Computed values

InAlSe2 [Pnma] by r²SCAN+rVV10 → mean atomic volume 27.1 A^3/atom
Pt5NiGe3(010) surface [Amm2], t_film = 17.3 Å by r2SCAN → surface energy σ 1.30 J/m2
BaPt2Al2 [I4/mmm] by LDA → mean density of states in a window of roughly ±0.2 eV centred on E_F 0.435 states/eV per atom
Au3Ag7Zn [P3], neutral Au interstitial, 33-atom cell by r²SCAN+SOC (remark: doubtful) → mean density of states in a window of roughly ±0.4 eV centred on E_F 0.245 states/eV per atom
LaFeAl4(001) surface [Pmma], t_film = 6.9 Å by AM05 → net magnetic moment μ 0.23 Bohr magnetons per atom
Pt2Pd7 [P-31m] by EAM (force field) (remark: without LO-TO splitting) → highest-frequency Γ mode without LO–TO splitting 192 cm⁻¹
CuNiSbS3(010) surface [P2_12_12_1], t_film = 3.7 Å by r2SCAN → VBM depth below vacuum 5.33 eV
CsKCdPb [Ama2], substitutional In on the Pb site, 1 out of 8 by LDA → computed electronic gap between occupied and empty levels 0.000 eV
Rb2K4SbBi [P-6m2], substitutional Sr on the Rb site (next to 3 Bi and 6 K), with 25% strontium by HSE03 (remark: doubtful: the moment doesn't fit the electron count, so bands are partly filled on this k-mesh) → computed electronic gap between occupied and empty levels 0.000 eV, total spin moment m_s of the cell 0.778 μB, maximum local spin moment 0.066 μB
Sc3Ru2NiSn3, (10-10) thin film, film thickness ~13 Å, plane indexed on the ordered lattice, Ti replacing the outermost Sc atoms by r2SCAN → WF 4.40 eV
Mn2Fe3Pt2Ni3(110) surface [P4mm], t_film = 3.7 Å by HSEsol (remark: not the ground state) → WF 4.43 eV
Y7Rh3 [P6_3mc], neutral missing Y atom (site 1 of 3), Y-rich limit, 40-atom supercell by PBEsol → energy of formation 2.51 eV
SrCu4Sn2(101) surface [I4/mcm], t_film = 5.6 Å by PBEsol → mean density of states in a window of roughly ±0.2 eV centred on E_F 0.560 states/eV per atom
La2Cu3Ge [Fmmm], neutral missing Ge atom, 36 atoms per supercell, pure elements as reference by r²SCAN+D3(BJ) → energy of formation 2.38 eV
TaW2Mo [F-43m] by r²SCAN+D3(BJ)+SOC → mean density of states in a window of roughly ±0.4 eV centred on E_F 0.417 states/eV per atom
YAP (yttrium orthoaluminate), substitutional Hg on the Al site, 1 out of 8 by LDA → total spin moment m_s of the cell 1 μB, maximum local spin moment 0.198 μB